compound; space group; method; total magnetic moment per atom [Bohr magnetons per atom]
TaVCr; Imma, No. 74; r2SCAN; 0.00